Computed values

Task: estimate the r2SCAN with semicore states result for a Zn atom (bonded to 4 O at 1.93 to 2.09 Å) in amorphous In-Ga-Zn-O (In:Ga:Zn = 1:3:2) (quenched sample no. 1, free of defects) (remark: such values missed their lab check; a learned potential made the glass; the sign means little, as η is near 1).
Answer: ⁶⁷Zn quadrupole coupling C_Q (eQV_zz/h) 19.6 MHz

Task: estimate the HSE06-D3//r2SCAN+rVV10 result for NH3 adsorbed on zinc-blende ZnS(110), with one H2S for each top Zn, a third of them split into SH and H (molecular adsorbate, areal density 0.82 nm⁻²) (remark: not checked against measurements; the surface is metastable, as it has a lower form; at best metastable, as a reacted form is lower in r2SCAN+rVV10).
Answer: adsorption energy, defined as E(adsorbate/surface) − E(surface) − E(free adsorbate) -0.48 eV

Task: estimate the r2SCAN+rVV10 result for the reaction Ga(CH3)3(g) + H* → Ga(CH3)2* + CH4(g) (exchange with a surface group; the two bonds swap partners) at a surface Si atom on (001)-oriented silicon with a chemisorbed hydrogen adlayer (2×1 reconstruction) (simulation cell of area 2.36 nm²) (remark: not checked against measurements).
Answer: transition-state energy above the adsorbed reactants 1.03 eV, ETS relative to the separated reactants 0.58 eV, backward activation energy from the adsorbed product complex 1.69 eV and overall energy barrier including desorption (largest rise from any state to a subsequent one) 1.03 eV

Q: What does PBE0-D3(BJ)//ωB97X-D3(BJ) give for gaseous ZrI (name: zirconium monoiodide) (remark: the doublet is spin-contaminated, so the true gap may differ much; a ground state's spin is unsure)?
A: The doublet-state electronic energy with respect to the quartet state is 0.28 eV.